Computed values

crystal, space group, case, functional, remark, result
"Si2H6(ads) → SiH3SiH2(ads) + H(ads) on Mo3Si(110) (Si termination, I precoverage 5.9 nm⁻²)", -, lateral cell area: 1.35 nm², harmonic transition-state theory on RPBE//rev-vdW-DF2, "it may split as it lands; getting through the layer probably has a higher barrier; the reactant is unbound in this method, so this means little", log10(kf/s⁻¹) at 200 °C -1.1; log10(kf/s⁻¹) at 300 °C 0.9; log10(kf/s⁻¹) at 400 °C 2.3
interstitial H near the interface of nitrided SiO2 on Si(110), -, "Δz = 9.4 Å into Si from interface 1, 2 Si bonded in the +1 state, 1 Si in the -1 state", r2SCAN, one site in one model; shallow levels aren't counted; its depth differs with its charge, "stable defect charge at EF − EV = 0, with EV that of Si 1 e; stable defect charge at the n-type limit of the Si gap (EF = E_CBM) -1 e"
"magnesium- and molybdenum-codoped wurtzite GaN, with 37.5% and 12.5% of cation sites occupied, respectively", -, "unstressed, disorder represented by a single Ga24Mg18Mo6N48 quasirandom cell", r2SCAN+rVV10, -, Bader charge of Ga (average) 1.64 e; Bader charge of Mg (average) 1.69 e; Bader charge of Mo (average) 2.22 e; Bader charge of N (average) -1.73 e
MoC, P-6m2, "vacancy-mediated Ti diffusion, Mo-site substitutional–vacancy pair, vacancy also on the Mo site", r2SCAN, -, titanium Bader net charge in the minimum-energy state 1.68 e; magnetic moment of the titanium atom in the minimum-energy configuration 0 μ_B; ground-state relaxation volume -1.7 Å3; minimum Ti-C distance in the ground state 2.18 angstrom; minimum Ti-Mo distance in the ground state 2.80 angstrom